Calculations on silver niobium oxide (Ag3Nb4O12) (space group R-3, no. 148) with r2SCAN yield a percentage of total facet area from the dominant form in the equilibrium morphology of 47 %, an elongation of the Wulff shape of 1 and an energy of formation of a 5 nm nanocrystal of -2.076 eV/atom. With r2SCAN, we obtain for rubidium hafnium titanium nitride (RbHf2Ti2N5) (space group R-3m, no. 166) a percentage of total facet area from the dominant form in the equilibrium morphology of 52 %, an elongation of the Wulff shape of 1, a sphericity (Wulff construction) of 0.71 and an energy of formation of a 5 nm nanocrystal of -1.548 eV/atom. With r2SCAN, we obtain for hafnium tin oxide (Hf7SnO15) (space group P2_1, no. 4) a percentage of total facet area from the dominant form in the equilibrium morphology of 74 % and a flatness of the minimum-surface-energy crystal shape of 5.33. Calculations on Cs2InBTe5 (space group P1) with r2SCAN+rVV10 yield a percentage of total facet area from the dominant form in the equilibrium morphology of 25 %. With r2SCAN, we obtain for ZnNaKB2O5 (space group P-1, no. 2) a percentage of total facet area from the dominant form in the equilibrium morphology of 41 %, a flatness of the minimum-surface-energy crystal shape of 1.29, an elongation of the Wulff shape of 2.16 and a sphericity (Wulff construction) of 0.78. With r2SCAN, we obtain for TiHf4Sc2RbN8 (space group R-3m, no. 166) a percentage of total facet area from the dominant form in the equilibrium morphology of 74 %, an elongation of the Wulff shape of 1 and a sphericity (Wulff construction) of 0.56. Calculations on CsLa8AlTi3Ta8O40 (space group P-1) with r2SCAN yield a percentage of total facet area from the dominant form in the equilibrium morphology of 82 %, a flatness of the minimum-surface-energy crystal shape of 8.61, an elongation of the Wulff shape of 1.05 and a sphericity (Wulff construction) of 0.47. Calculations on the Na-Cu compound Na3Cu26 (space group P2_1/m, no. 11) with r2SCAN+rVV10 yield a percentage of total facet area from the dominant form in the equilibrium morphology of 67 % and a weighted surface energy of the Wulff shape of 0.76 J/m2. Calculations on WCuRbCs2SeS4 (space group P2_1/m, no. 11) (face: (2 0 1)) with r2SCAN+rVV10 yield a percentage of total facet area from the dominant form in the equilibrium morphology of 22 %, a flatness of the minimum-surface-energy crystal shape of 1.2, a sphericity (Wulff construction) of 0.91, an energy of formation of a 5 nm nanocrystal of -0.989 eV/atom and a {201} Wulff area fraction of 0.0 %. Calculations on sodium calcium tantalum oxide (NaCa2Ta3O10) (space group P2_1, no. 4) with r2SCAN (remark: with most of the surface rearranged) yield a percentage of total facet area from the dominant form in the equilibrium morphology of 51 % and an elongation of the Wulff shape of 1. Calculations on Li2MgSn6B16N16Se14 (space group P3) with r2SCAN+rVV10 yield a percentage of total facet area from the dominant form in the equilibrium morphology of 83 % and an elongation of the Wulff shape of 1. Calculations on CsLiMg3B8F32 (space group P-1, no. 2) with r2SCAN yield a percentage of total facet area from the dominant form in the equilibrium morphology of 56 %, a flatness of the minimum-surface-energy crystal shape of 2.19, an elongation of the Wulff shape of 1.16 and an energy of formation of a 5 nm nanocrystal of -3.250 eV/atom. Calculations on Zn3N2 (space group P-3m1) with r2SCAN yield a percentage of total facet area from the dominant form in the equilibrium morphology of 64 % and an elongation of the Wulff shape of 1. With r2SCAN, we obtain for Ba3O8 (space group C2/m, no. 12) a percentage of total facet area from the dominant form in the equilibrium morphology of 81 % and an elongation of the Wulff shape of 1.05. Calculations on CsLuHf2O6 (space group Pmm2) with r2SCAN yield a percentage of total facet area from the dominant form in the equilibrium morphology of 84 %. With r2SCAN, we obtain for Al2V4O13 (space group C2/m) a percentage of total facet area from the dominant form in the equilibrium morphology of 76 %, a weighted surface energy of the Wulff shape of 0.31 J/m2 and an energy of formation of a 5 nm nanocrystal of -2.648 eV/atom. With r2SCAN, we obtain for Ti5ON4 (space group Immm, no. 71) (remark: 88% if the elements aren't told apart) a percentage of total facet area from the dominant form in the equilibrium morphology of 62 %. Calculations on RbNa2Al3Ti6N12 (space group P-3m1) with r2SCAN+rVV10 yield a percentage of total facet area from the dominant form in the equilibrium morphology of 66 %, an elongation of the Wulff shape of 1 and an energy of formation of a 5 nm nanocrystal of -1.353 eV/atom. With r2SCAN, we obtain for TiWSiO7 (space group P21) a percentage of total facet area from the dominant form in the equilibrium morphology of 82 %. Calculations on Sc6Ta3C8Br (space group P-3m1) (face: (0 1 6)) with r2SCAN yield a percentage of total facet area from the dominant form in the equilibrium morphology of 69 %, an elongation of the Wulff shape of 1, a sphericity (Wulff construction) of 0.58, an energy of formation of a 5 nm nanocrystal of -0.768 eV/atom and a {016} Wulff area fraction of 31 %. With r2SCAN, we obtain for Re2Ca2TlRbO10 (space group P4/nmm, no. 129) a percentage of total facet area from the dominant form in the equilibrium morphology of 68 %, a flatness of the minimum-surface-energy crystal shape of 5.18, an elongation of the Wulff shape of 1 and an energy of formation of a 5 nm nanocrystal of -2.176 eV/atom. With r2SCAN, we obtain for Hf2InSc6As3S9 (space group P-3m1, no. 164) a percentage of total facet area from the dominant form in the equilibrium morphology of 82 % and an elongation of the Wulff shape of 1. Calculations on rubidium tantalum molybdenum nitride (RbTa7Mo2N10) (space group P-6m2, no. 187) with r2SCAN+rVV10 yield a percentage of total facet area from the dominant form in the equilibrium morphology of 78 %, an elongation of the Wulff shape of 1, a sphericity (Wulff construction) of 0.54 and an energy of formation of a 5 nm nanocrystal of -1.007 eV/atom. With r2SCAN, we obtain for Hf5BN3 (space group Cm, no. 8) (remark: 56% if the elements aren't told apart) a percentage of total facet area from the dominant form in the equilibrium morphology of 33 %. Calculations on Cu3Si (space group Pmmn) with r2SCAN (remark: 31% if the elements aren't told apart) yield a percentage of total facet area from the dominant form in the equilibrium morphology of 18 %. With r2SCAN, we obtain for silver copper rhodium oxide (Ag3CuRh2O6) (space group C2/m, no. 12) (remark: 67% if the elements aren't told apart) a percentage of total facet area from the dominant form in the equilibrium morphology of 44 %. With r2SCAN, we obtain for W3KSi6N12 (space group P-62m, no. 189) a percentage of total facet area from the dominant form in the equilibrium morphology of 89 %, a flatness of the minimum-surface-energy crystal shape of 15.57, an elongation of the Wulff shape of 1 and a sphericity (Wulff construction) of 0.35. With r2SCAN+rVV10, we obtain for HfAgCsTeSe2 (space group Cmcm, no. 63) (remark: with most of the surface rearranged) a percentage of total facet area from the dominant form in the equilibrium morphology of 28 %, a flatness of the minimum-surface-energy crystal shape of 1.04, an elongation of the Wulff shape of 1.23 and a sphericity (Wulff construction) of 0.94. With r2SCAN+rVV10, we obtain for Sn9CsSe12S6 (space group P-3m1, no. 164) a percentage of total facet area from the dominant form in the equilibrium morphology of 59 %, a flatness of the minimum-surface-energy crystal shape of 4.2, an elongation of the Wulff shape of 1 and an energy of formation of a 5 nm nanocrystal of -0.437 eV/atom. Calculations on cesium barium gold antimonide (CsBaAu2Sb2) (space group P-3m1, no. 164) with r2SCAN+rVV10 (remark: 35% if the elements aren't told apart) yield a percentage of total facet area from the dominant form in the equilibrium morphology of 22 %. With r2SCAN+rVV10, we obtain for In2BiSb (space group I-42d) (remark: 81% if the elements aren't told apart) a percentage of total facet area from the dominant form in the equilibrium morphology of 53 %. Calculations on ordered Hf0.8Zr0.2N (space group I4/m, no. 87) with r2SCAN (remark: 100% if the elements aren't told apart) yield a percentage of total facet area from the dominant form in the equilibrium morphology of 67 %.